- germanium/Si0.6875Ge0.1875Sn0.125, coherently strained to (110)-oriented Si0.1875Ge0.8125: HSE06 + SOC conduction band offset (Si0.6875Ge0.1875Sn0.125 relative to Ge) -0.238 eV, valence band offset (Ge relative to Si0.6875Ge0.1875Sn0.125) 0.396 eV, calculated bandgap of Ge 0.662 eV, calculated bandgap of Si0.6875Ge0.1875Sn0.125 0.821 eV